Calculated properties

BiCuPtS₃ (P2₁2₁2₁, No. 19), S vacancy, site 4a at 0.24 0.13 0.91 by r2SCAN with HSE06 band edges (remark: further charges may be stable) => (0/-1) charge transition level above the VBM 1.13 eV, (0/-1) charge transition level below the CBM 0.15 eV, (-1/-2) charge transition level above the VBM 1.18 eV, (-1/-2) charge transition level below the CBM 0.10 eV
calcium magnesium diphosphate (P-1, No. 2), N at the O position, site 2i at 0.22 0.89 0.02 by HSE06 hybrid DFT => (+1/0) charge transition level above the VBM 0.84 eV, (+1/0) charge transition level below the CBM 6.38 eV, (0/-1) charge transition level above the VBM 2.26 eV, (0/-1) charge transition level below the CBM 4.95 eV
Zr₃SiO₈ (I-42m, No. 121), Zr self-interstitial by HSE06 hybrid DFT (remark: further charges may be stable) => (+5/+4) charge transition level above the VBM 0.11 eV, (+5/+4) charge transition level below the CBM 5.55 eV, (+4/+2) charge transition level above the VBM 3.47 eV, (+4/+2) charge transition level below the CBM 2.18 eV, (+2/+1) charge transition level above the VBM 4.82 eV, (+2/+1) charge transition level below the CBM 0.83 eV
(010) Sr₅Ta₅O₁₇ surface (Pnnm, No. 58), Sr termination above O by r2SCAN meta-GGA => outward relaxation of surface Sr atoms relative to the slab center -0.65 Å
(101) La₂Mn₂O₃Se₂ surface (I4/mmm, No. 139), half a layer of MnO termination above La by r2SCAN meta-GGA => depth of empty surface states below the conduction band minimum 0.15 eV, mean in-plane tensile surface stress 1.2 N/m
SrPtSi (P2₁3, No. 198), neutral Si vacancy, Si-rich by r2SCAN meta-GGA => defect formation energy 3.3 eV
strontium thioindate (Fddd, No. 70), F at the S position, site 32h at 0.0 0.09 0.5 by r2SCAN+rVV10 with HSE06 band edges => number of unpaired electrons in the +1 charge state 0.00, number of unpaired electrons in the 0 charge state 1, number of unpaired electrons in the -1 charge state 0.00
monoclinic HfO2 (P21/c), S on O's site next to Si on Hf's site by r2SCAN meta-GGA (remark: some electrons of S_O–Si_Hf(-2) may be the host's own; a level of S_O–Si_Hf may be missing) => (0/-2) charge transition level above the VBM 4.58 eV